Computed values

Crystal & Symmetry & Case & Method & Force from third-order IFCs as % of that from second-order IFCs at classical thermal displacements & Four-phonon percentage of the total scattering rate of heat-carrying phonons & Tunnelling contribution as a percentage of thermal conductivity \\
\hline
Al₂S₃ & I4₁/amd & at T = 600 K & r2SCAN & 22 & 7 & 23 \\
Mg2V2O7 & C2/c & at 300 K & r2SCAN & 15 & 26 & 17 \\